DFT results

Formula & Space group & Theory & Computed band-gap energy [eV] & measured \\
\hline
ZnAlGaSe4 & I-4 & HSE06@PBE & 2.89 & - \\
monoclinic In3Ga3Al2N8 & Pm & HSE06@PBE & 2.03 & - \\
NbSiAs & P4/nmm & GGA-PBEsol & 0.00 & band gap = 0 eV (PbFCl type, a metal, no gap) \\
rhombohedral BiAlO3 & R3c & PBE0 & 4.80 & - \\